Calculated properties

PBEsol at r2SCAN's lattice run on wurtzite BeO (space group P63mc), vacancy of O next to interstitial H, charge -1, Cs symmetry finished: mean separation of the defect's hydrogen atom from 2 neighbouring beryllium atoms = 1.380 Å